Simulation summary

[PET-OMAD-S (machine-learned potential)] hexagonal ScTlSe₂ [P6₃/mmc, No. 194] (remark: without LO-TO splitting): ω_max(Γ) = 283 cm^-1
[PET-OMat-S (machine-learned potential)] tetragonal TaPt₂Al [P4/mmm, No. 123]: formation energy per atom = -0.81 eV atom⁻¹